Simulation summary

| Crystal | Symmetry | Functional | Electronic DOS in a window of about ±0.2 eV centered on the Fermi energy [states/eV per atom] |
|---|---|---|---|
| La4AsTe3 | Cmmm | HSE03 | 0.428 |